| Formula | Space group | Theory | Magnetic moment [μB per atom] |
|---|---|---|---|
| OTeTh | R-3m, #166 | r²SCAN+rVV10 | 0.0 |
| Rh4Sn | I4/m, #87 | DFT (PBE) | 0.0 |
| MnO4P | C2/c, #15 | DFT (r2SCAN) | 0.7 |
| Co2Se4Sn | Pmn2_1, #31 | DFT (r2SCAN) | 0.0 |
| Ca2InPt2 | Immm, #71 | DFT (r2SCAN) | 0.0 |
| Ca4N3Sr2 | C2/m, #12 | r²SCAN+rVV10 | 0.0 |
| Ba2InO2N | Cmc21 | DFT (r2SCAN) | 0.0 |
| AcCl2F | P63/mmc | DFT (r2SCAN) | 0.0 |